Simulation summary

Al4P3As (No. 156), (11-20) surface, 5.8 Å thick by GW (G0W0 from PBEsol) -> theoretical Eg 2.46 eV
MgLa12In3 (No. 123), neutral vacant La site (Va_La) (site 4 of 5), 32-atom supercell by DFT-r2SCAN -> electronic density of states near the Fermi level (within about 0.4 eV) 1.239 states/eV per atom
Y3Zn2Al3 (No. 63), neutral antisite Al on the Y sublattice (Al_Y) (next to 5 Al, 6 Y and 4 Zn), 48-atom host supercell, chemical potentials taken from the elemental phases by DFT-PBEsol -> ΔEf 1.09 eV
AlIn2B3P3Sb3 (No. 157) by DFT-r2SCAN -> electron effective mass 0.27 m_e
HfTa4Si3 (No. 140), (101) surface, 6.8 Å thick by DFT-r2SCAN -> theoretical Eg 0.00 eV
TiCoNiCu (No. 99), (110) surface, 6.3 Å thick by DFT-PBEsol -> nearest-neighbor distance averaged over all atoms 2.411 angstrom, distance between the top and bottom atomic planes of the slab 4.255 angstrom, shortest interatomic distance d_min 2.351 angstrom
LaVO3 (R-3c) by PBEsol+DMFT (remark: not the ground state) -> largest long-lived d-shell local moment in the paramagnetic state 1.882 μ_B, largest unscreened (instantaneous) d-shell local moment 2.121 μ_B
Pd4Ag (R-3m), (10-11) surface, 9.5 Å film by DFT-PBEsol -> surface energy 1.82 J m-2